Simulation summary

[MACE-MPA-0+D3(BJ) (machine-learned potential)] tetragonal Be2LiGaSe4 (I-42m): incompressibility = 64 GPa
[PBEsol] monoclinic Sc2Ti4O11 (C2/m): incompressibility = 164 GPa
[HSE06] trigonal ordered Ti1.5Hf0.5AlC (P3m1): incompressibility = 149 GPa
[PBEsol] La3Y2Ta2O12 (Cm): incompressibility = 149 GPa
[PBEsol] hexagonal NbCuAl (P63/mmc): incompressibility = 162 GPa
[PET-OMat-S (machine-learned potential)] Pb4Se5S3 (Cm): incompressibility = 28 GPa
[PBEsol] rhombohedral MgTiN2 (R-3m): incompressibility = 214 GPa
[PBEsol] rhombohedral Ga4Al2BAs7 (R3m): incompressibility = 75 GPa
[PET-OMAD-S (machine-learned potential)] PtAlPb (F-43m): incompressibility = 107 GPa
[SevenNet-l3i5+D3(BJ) (machine-learned potential)] orthorhombic ordered Cd0.25Zn0.75S0.75Se0.25 (Pmm2): incompressibility = 69 GPa
[MACE-MPA-0 (machine-learned potential)] orthorhombic CrNbC2 (Pmm2): incompressibility = 326 GPa
[PET-OMat-S (machine-learned potential)] orthorhombic Ti4LiCu (Cmmm): incompressibility = 87 GPa
[HSE06] tetragonal ZrRu4Si3 (P4/mmm): incompressibility = 269 GPa
[PBEsol] trigonal SrBePH (P3m1): incompressibility = 70 GPa
[PBEsol] cubic LuPd4In (F-43m): incompressibility = 149 GPa
[PBEsol] tetragonal Zr2TiAg (P4/mmm): incompressibility = 112 GPa
[PET-OMAD-S (machine-learned potential)] trigonal Au2In2Sb (P-3m1): incompressibility = 72 GPa
[SevenNet-l3i5 (machine-learned potential)] orthorhombic ordered Mg0.75Hg0.25Te (Cmmm): incompressibility = 47 GPa
[PBEsol] tetragonal RuNi8 (I4/mmm): incompressibility = 236 GPa
[PBEsol] BaCaCu2P2 (P-3m1): incompressibility = 74 GPa
[PBEsol] tetragonal Ta2NbIrNi2 (I4mm): incompressibility = 239 GPa
[PET-OMat-S (machine-learned potential)] monoclinic PtPdTl (C2/m): incompressibility = 131 GPa
[HSE06] SrLaNi2Sb2 (P-3m1): incompressibility = 71 GPa
[PBEsol] tetragonal ordered Ru2NiAl1.5Ga1.5 (I4/mmm): incompressibility = 204 GPa
[HSE06] ScZrIn (P63/mmc): incompressibility = 88 GPa
[r2SCAN] AlB2-type yttrium diboride: incompressibility = 167 GPa
[SevenNet-0 (machine-learned potential)] monoclinic GeSi3C3Sn (Cm): incompressibility = 150 GPa
[PBEsol] TiSi2C3 (P3m1): incompressibility = 200 GPa
[PBEsol] calcite-type gallium borate: incompressibility = 203 GPa
[MACE-MPA-0 (machine-learned potential)] LaCo2Ga (R-3m) (remark: doubtful: it relaxed to a cell whose proportions differ from the given one's by over 8%): incompressibility = 85 GPa
[rigid-ion Morse (force field)] orthorhombic BaCa2O3 (Immm): incompressibility = 76 GPa
[PET-MAD-S 1.6 (machine-learned potential)] rhombohedral Ag2PtF6 (R-3): incompressibility = 30 GPa